Calculations on Mg on Al's site in zinc-blende AlAs in F-43m (charge -1, no free-carrier scattering, 1e20 defects/cm³) with r2SCAN + T-matrix and Boltzmann transport (remark: this method missed its lab check on dopants that give free carriers; the defect's scattering is probably a little low) yield a lattice thermal conductivity κ_L at 200 K of 79.1 W m-1 K-1, a lattice thermal conductivity κ_L at 400 K of 42.6 W m-1 K-1 and a lattice thermal conductivity κ_L at 600 K of 29.1 W m-1 K-1.